Computed values

With HSE06, we obtain for a near-interface O vacancy in SiO₂/4H-SiC(11̄00) (layer: amorphous SiO₂, distance from interface 2: 1.2 Å, bonded atoms: 2 Si) (remark: one site in one model; shallow levels aren't counted; the defect moves or rebonds away from this site) a stable charge with the Fermi level at the VBM of 4H-SiC of 2 e and a stable charge with the Fermi level at the CBM of 4H-SiC of -2 e.
Calculations on a near-interface O vacancy in Al₂O₃/4H-SiC(0001) (0.5 Å into the amorphous Al2O3 from interface 2, the C face, (000-1), of 4H-SiC against Al2O3, at a site bonded to 1 Al + 1 C) with HISS (remark: one site in one model; shallow levels aren't counted) yield a stable charge with the Fermi level at the VBM of 4H-SiC of 1 e and a stable charge with the Fermi level at the CBM of 4H-SiC of -2 e.